DFT results

Crystal, Symmetry, Method, "Calculated direct gap Eg,dir [eV]"
ordered CaAs₀.₂₅P₂.₇₅, P1, GLLB-SC, 2.276